Calculated properties

compound, symmetry, method, ΔHf [eV/atom]
HfZrAg2, P4mm, HSE06, -0.11
tetragonal Ag2ZnPt, P4mm, r2SCAN, -0.21